1. step in which adsorbed NH3 and adsorbed F react to give adsorbed NH2 and adsorbed HF on Mo(111): harmonic transition-state theory on optB88-vdW//rev-vdW-DF2 (remark: the same calculation in rev-vdW-DF2 missed its lab check on barriers) log₁₀(k_−1/s⁻¹), reverse step, per site with θ = 1 for each reacting adsorbate, T = 300 °C 11.3
2. reaction Co(acac)3* → Co(acac)2* + acac* on Al/Co-terminated CoAl(110), acac: acetylacetonate: harmonic transition-state theory on RPBE//rev-vdW-DF2 (remark: DFT didn't follow the whole path) log₁₀(k_−1/s⁻¹), reverse step, per site with θ = 1 for each reacting adsorbate, T = 300 °C 7.3, log10 of the probability of reaction per surface impingement from the gas at 300 °C -21.6